| compound | space group | system | functional | remark | result | experiment |
|---|---|---|---|---|---|---|
| hexagonal neodymium orthophosphate | - | - | r²SCAN | - | theoretical density 4.26 g/cm³; decomposition energy ΔE_d (compound minus competing phases) 34 meV/atom | NdPO4 (monazite, P21/c): density 5.43 g/cm³ (natural mineral, calculated from cell) |
| LaRhSb | Pnma | (100) surface | r2SCAN+rVV10 | - | surface energy γ 1.21 J/m2 | - |
| intermetallic LaPd | #63 | - | r²SCAN | - | net magnetization 0.00 μB/atom | - |
| rubidium oxalate | #55 | - | r²SCAN | - | ΔE_f -1.66 eV/atom | - |
| (110) intermetallic Th₂Ga surface | #140 | - | PBE | - | surface energy γ 1.29 J/m2 | - |
| O9 Si4 Tl2 | #5 | - | HSE06 | - | calculated min. direct gap 4.17 eV | - |
| Nd₃Cu₄Si₄ (neodymium copper silicide) | #71 | - | r²SCAN | - | theoretical density 6.68 g/cm³; decomposition energy ΔE_d (compound minus competing phases) 63 meV/atom; total DOS at the Fermi energy 0.22 per eV per atom | - |
| LaPt₂Ge₂ (lanthanum platinum germanide) | #129 | (112) face | r²SCAN | - | surface energy γ 1.05 J/m2 | - |
| (010) B2 C3 Ce3 surface | #65 | - | r2SCAN+rVV10 | - | surface energy γ 1.20 J/m2 | - |
| arsenic-doped WSe₂ with a dopant concentration of 10^19.7 cm⁻³, annealed at 425 °C after growth at 1100 °C, an anion share of 0.15 and a hydrogen partial pressure of 10^−3.5 bar | - | - | VASP (PBEsol with hybrid band edges) | in holes, at the solubility limit | log10 of the doping limit in cm⁻³ 18.67 | - |
| RbOH | Cmc21 | - | HSE06 | - | calculated min. direct gap 5.44 eV | - |
| Er4 H4 Li2 S5 | #166 | - | PBEsol | - | average volume per atom 14.1 Å^3/atom | - |
| K8 O10 P2 | #12 | - | r²SCAN | - | ΔE_f -2.08 eV/atom | - |
| cadmium tellurate | #14 | - | r2SCAN+rVV10 | - | net magnetization 0.00 μB/atom | - |
| Ba₂PtGe₃ (barium platinum germanide) | #191 | (30-31) face | r²SCAN | - | surface energy γ 0.76 J/m2 | - |
| intermetallic Co₂NiGa₃ | #164 | - | r²SCAN | - | calculated electronic band gap 0.00 eV | - |